## Sr$_2$HfSnO$_6$ in C2/m, monoclinic, at 10 GPa
GGA-PBEsol results
cell volume per atom: 12.6 Å³/atom